First-principles data

According to HSE06 on r²SCAN+rVV10 geometries, Pca2₁ ZrO₂ with Sr on 3.12% and Nb on 6.25% of the cation sites (zero stress, one Zr₂₉Nb₂SrO₆₄ SQS supercell, coherent switching path through the t-phase) (remark: not checked against measurements) has a ferroelectric switching barrier of 32.5 meV per formula unit.
According to RPBE//r²SCAN+rVV10, the ligand transfer F* + BCl3 → Cl* + BFCl2, which hands Cl to a top Al atom (originally bonded to 5 F; already with 1 Cl in place of as many F) on fivefold-coordinated site on the α-AlF₃ (011̄2) surface (1.92 nm² supercell) (remark: not checked against measurements) has an energy of the lowest-energy bound state located relative to the separated reactants of -0.11 eV.
According to r²SCAN on r²SCAN+rVV10 geometries, a surface Zr atom (bonded to 6 O, and to Cl of the adsorbate; 1.6 Å below the adsorbate-free surface's top heavy atom; one of 2 alike) beside intact adsorbed Cl2 on hydroxylated m-ZrO₂(1̄11) at a bridging OH coverage of 4.5 nm⁻² (adsorbate coverage of 0.75 per nm²) (remark: at best metastable, as a reacted form is lower; a bond of the surface opens) has a ground-state Bader charge of Zr of 2.63 e, a Bader charge of Zr with the core hole (hole charge included) of 2.68 e and a peak-to-peak variation of the initial-state zirconium 3d5/2 shift among like atoms of 0.32 eV.
At the HSE06 level, C on Ge's site next to S on Ge's site in diamond-cubic Ge (space group Fd-3m) (at the measured lattice, charge +1, C3v symmetry) shows a ⟨d(C–Ge)⟩ (defect C, 3 neighbors, 64-site cell, 1 k-point) of 1.994 Å and a ⟨d(S–Ge)⟩ (defect S, 3 neighbors, 64-site cell, 1 k-point) of 2.403 Å.